Calculated properties

DFT (PBEsol) run on otherwise H-covered Si(001)-2×1, band of the Ge-C stretch of CH3 bonded to Ge (mixed with the motion of the slab's own bonds; one mode per cell) at the reacting site after the step SiH3CH3(g) → SiH3* + CH3* (at the two atoms of one dimer (bare Ge and bare Ge)), 2.4 nm² cell (remark: not checked against measurements; the product may have lower forms; rough, from few k-points) finished: IR intensity per cell summed over both in-plane directions = 5.4 km/mol